r2SCAN+U gives K₄NpO₅ (space group P1̄, No. 2) an average Bader volume per K atom of 19.8 Å3, an average Bader volume per Np atom of 14.5 Å3 and an average Bader volume per O atom of 16.7 Å3.
r²SCAN predicts that YPt₂In (space group P6₃/mmc, No. 194) has an average Bader volume per Y atom of 14.6 Å3, an average Bader volume per Pt atom of 24.0 Å3 and an average Bader volume per In atom of 18.1 Å3.